DFT results

Q: What does PBEsol, Reuss's bound at 300 K give for Hf<sub>5</sub>Si<sub>3</sub>C (No. 193)?
A: The PBEsol-calculated K<sub>Reuss</sub> at 300 K is 156 GPa.

Task: estimate the PBEsol, Reuss's bound at 300 K result for Ac4Rh3 (I-43d).
Answer: PBEsol-calculated K<sub>Reuss</sub> at 300 K 58.6 GPa

Task: estimate the PBEsol, Reuss's bound at 300 K result for NbH<sub>2</sub> (No. 186).
Answer: PBEsol-calculated K<sub>Reuss</sub> at 300 K 160 GPa

Task: estimate the PBEsol, Reuss's bound at 300 K result for cubic CdSe (No. 216).
Answer: PBEsol-calculated K<sub>Reuss</sub> at 300 K 51 GPa
When CdSe (P63mc) is measured, the bulk modulus is 55 GPa.